First-principles data

Formula; System; Method; Remark; Energy of the initial state relative to the neutral passivated site alone and H2 in the gas [eV]; Energy of the final state relative to the neutral passivated site alone and H2 in the gas [eV]
N(Ga)2(Al) dangling-bond defect near the interfaces of Si3N4 with the polar faces of Al0.25Ga0.75N; 0.8 Å into the Al0.25Ga0.75N from interface 2, the N face, (000-1), of Al0.25Ga0.75N against Si3N4, total charge 0, reaction: N-H + H′2 → N-H′ + HH′; HISS; "one path at one site in one model; not checked against measurements"; 0.15; 0.15